Simulation summary

Sn4PbSeTe4 (Cm) was studied in revPBE0, where its energy of mixing from Pb5SeTe4 and Sn5SeTe4 in the C2/m structure equals -8.752 meV/atom.